Simulation summary

Formula	Space group	Functional	Result
tetragonal Ag2WSe4	I-42m	r²SCAN	DOS effective mass of electrons mde 2.11 m₀; electron effective mass in the lightest direction 0.86 m₀; effective electron mass mn* in the direction of largest mass 2.59 m₀; CB to CB+1 separation ΔE at the CBM k-point 0.09 eV; r²SCAN hole DOS mass mdh 3.29 m₀; effective hole mass mh* along the direction of smallest mass 0.78 m₀
CsBi2CuS4	Cmc21	r2SCAN+rVV10	DOS effective mass of electrons mde 0.80 m₀; electron effective mass in the lightest direction 0.17 m₀; effective electron mass mn* in the direction of largest mass 4.35 m₀; CB to CB+1 separation ΔE at the CBM k-point 0.03 eV; hole density-of-states effective mass 2.90 m₀; effective hole mass mh* along the direction of smallest mass 0.97 m₀
trigonal CaCd2Sb2	P-3m1	r2SCAN+rVV10	DOS effective mass of electrons mde 0.37 m₀; electron effective mass in the lightest direction 0.11 m₀; effective electron mass mn* in the direction of largest mass 1.11 m₀; CB to CB+1 separation ΔE at the CBM k-point 1.21 eV; hole density-of-states effective mass 0.56 m₀; effective hole mass mh* along the direction of smallest mass 0.25 m₀
tetragonal Zn3Te2I2	P-4m2	r2SCAN+rVV10	DOS effective mass of electrons mde 0.19 m₀; electron effective mass in the lightest direction 0.19 m₀; effective electron mass mn* in the direction of largest mass 0.22 m₀; CB to CB+1 separation ΔE at the CBM k-point 0.88 eV; hole density-of-states effective mass 1.88 m₀; effective hole mass mh* along the direction of smallest mass 0.60 m₀
trigonal Ga2GeSe2	P3m1	r²SCAN	DOS effective mass of electrons mde 0.11 m₀; electron effective mass in the lightest direction 0.10 m₀; effective electron mass mn* in the direction of largest mass 0.13 m₀; CB to CB+1 separation ΔE at the CBM k-point 0.87 eV; hole density-of-states effective mass 1.19 m₀; effective hole mass mh* along the direction of smallest mass 0.30 m₀
rhombohedral calcium imide	R3m	r2SCAN+rVV10	DOS effective mass of electrons mde 1.17 m₀; electron effective mass in the lightest direction 0.43 m₀; effective electron mass mn* in the direction of largest mass 0.52 m₀; CB to CB+1 separation ΔE at the CBM k-point 4.59 eV; hole density-of-states effective mass 1.32 m₀; effective hole mass mh* along the direction of smallest mass 0.78 m₀
Li2HfBr6	C2/m	r2SCAN+rVV10	DOS effective mass of electrons mde 3.03 m₀; electron effective mass in the lightest direction 1.45 m₀; effective electron mass mn* in the direction of largest mass 2.66 m₀; CB to CB+1 separation ΔE at the CBM k-point 0.28 eV; hole density-of-states effective mass 2.08 m₀; effective hole mass mh* along the direction of smallest mass 1.14 m₀
monoclinic zinc phosphorus trisulfide	C2/m	r2SCAN+rVV10	DOS effective mass of electrons mde 0.37 m₀; electron effective mass in the lightest direction 0.26 m₀; effective electron mass mn* in the direction of largest mass 0.86 m₀; CB to CB+1 separation ΔE at the CBM k-point 1.25 eV; hole density-of-states effective mass 1.69 m₀; effective hole mass mh* along the direction of smallest mass 0.52 m₀
trigonal SnGeO3	P-31m	r²SCAN	DOS effective mass of electrons mde 0.77 m₀; electron effective mass in the lightest direction 0.60 m₀; effective electron mass mn* in the direction of largest mass 0.65 m₀; CB to CB+1 separation ΔE at the CBM k-point 2.01 eV; hole density-of-states effective mass 2.06 m₀; effective hole mass mh* along the direction of smallest mass 1.25 m₀
Cd2B2O5	P-1	r²SCAN	DOS effective mass of electrons mde 0.44 m₀; electron effective mass in the lightest direction 0.42 m₀; effective electron mass mn* in the direction of largest mass 0.48 m₀; CB to CB+1 separation ΔE at the CBM k-point 2.24 eV; hole density-of-states effective mass 10.33 m₀; effective hole mass mh* along the direction of smallest mass 2.69 m₀
orthorhombic lead tetraborate	Pmn21	r²SCAN	DOS effective mass of electrons mde 0.65 m₀; electron effective mass in the lightest direction 0.64 m₀; effective electron mass mn* in the direction of largest mass 0.68 m₀; CB to CB+1 separation ΔE at the CBM k-point 1.05 eV; hole density-of-states effective mass 1.92 m₀; effective hole mass mh* along the direction of smallest mass 1.46 m₀
tetragonal KAuTe2	P4/mbm	r2SCAN+rVV10	DOS effective mass of electrons mde 4.89 m₀; electron effective mass in the lightest direction 0.24 m₀; effective electron mass mn* in the direction of largest mass 2.81 m₀; CB to CB+1 separation ΔE at the CBM k-point 0.02 eV; hole density-of-states effective mass 3.08 m₀; effective hole mass mh* along the direction of smallest mass 0.74 m₀